DFT results

| Compound | Symmetry | Method | Maximum zone-centre vibrational frequency of the computational cell [cm-1] |
|---|---|---|---|
| ScTe2 | P-1, #2 | PET-OMat-S (machine-learned potential) | 234.0 |